Simulation summary

Calculations on trigonal Li<sub>5</sub>AtCl<sub>4</sub> in P3m1, No. 156 with r2SCAN shifted to the HSE06 gap + spin-orbit coupling yield a calculated absorption onset relative to the band gap of 1.75 eV, an E<sub>onset</sub> (direct absorption, α = 10/μm) of 5.21 eV, a coefficient of direct absorption for 589 nm light of 0.00 per μm and an ideal solar cell efficiency for a 0.5 μm thick absorber with direct absorption only of 3.3 %. Calculations on triclinic C<sub>30</sub>H<sub>24</sub>MnN<sub>4</sub>O<sub>8</sub> in P-1, No. 2 with r2SCAN+rVV10 shifted to the HSE06 gap yield a calculated absorption onset relative to the band gap of 0.08 eV, an E<sub>onset</sub> (direct absorption, α = 10/μm) of 4.82 eV, a coefficient of direct absorption for 589 nm light of 0.00 per μm and an ideal solar cell efficiency for a 0.5 μm thick absorber with direct absorption only of 4.2 %. Calculations on monoclinic CsVOCl<sub>4</sub> in C2, No. 5 with r2SCAN+rVV10 shifted to the HSE06 gap yield a calculated absorption onset relative to the band gap of 0.10 eV, an E<sub>onset</sub> (direct absorption, α = 10/μm) of 3.09 eV, a coefficient of direct absorption for 589 nm light of 0.00 per μm and an ideal solar cell efficiency for a 0.5 μm thick absorber with direct absorption only of 9.1 %. Calculations on SnSe in I4mm with r2SCAN+rVV10 shifted to the HSE06 gap yield a calculated absorption onset relative to the band gap of 0.01 eV, an E<sub>onset</sub> (direct absorption, α = 10/μm) of 0.36 eV, a coefficient of direct absorption for 589 nm light of 82 per μm and an ideal solar cell efficiency for a 0.5 μm thick absorber with direct absorption only of 4.2 %. With r2SCAN shifted to the HSE06 gap, we obtain for trigonal lithium cerium phosphide (Li<sub>2</sub>CeP<sub>2</sub>) in P-3m1, No. 164 a calculated absorption onset relative to the band gap of 0.40 eV, an E<sub>onset</sub> (direct absorption, α = 10/μm) of 1.97 eV, a coefficient of direct absorption for 589 nm light of 23 per μm and an ideal solar cell efficiency for a 0.5 μm thick absorber with direct absorption only of 19.3 %. Calculations on TlIrCl6 in R-3m with r2SCAN shifted to the HSE06 gap + spin-orbit coupling yield a calculated absorption onset relative to the band gap of 0.05 eV, an E<sub>onset</sub> (direct absorption, α = 10/μm) of 1.89 eV, a coefficient of direct absorption for 589 nm light of 15 per μm and an ideal solar cell efficiency for a 0.5 μm thick absorber with direct absorption only of 24.7 %. Calculations on tetragonal calcium bismuth sulfide (Ca<sub>4</sub>Bi<sub>2</sub>S) in I4/mmm, No. 139 with r2SCAN shifted to the HSE06 gap + spin-orbit coupling yield a calculated absorption onset relative to the band gap of 0.16 eV, an E<sub>onset</sub> (direct absorption, α = 10/μm) of 1.44 eV, a coefficient of direct absorption for 589 nm light of 24 per μm and an ideal solar cell efficiency for a 0.5 μm thick absorber with direct absorption only of 20.3 %. Calculations on monoclinic Ag<sub>4</sub>SiSe<sub>4</sub> in Cm, No. 8 with r2SCAN shifted to the HSE06 gap yield a calculated absorption onset relative to the band gap of 0.64 eV, an E<sub>onset</sub> (direct absorption, α = 10/μm) of 2.14 eV, a coefficient of direct absorption for 589 nm light of 8.6 per μm and an ideal solar cell efficiency for a 0.5 μm thick absorber with direct absorption only of 16.0 %.